{"compound": "O7P2PtSr", "space_group": "Imma", "method": "r2SCAN meta-GGA", "shortest P–O bond length [Å]": 1.48, "shortest Pt–O bond length [Å]": 2.04, "shortest Sr–O bond length [Å]": 2.46}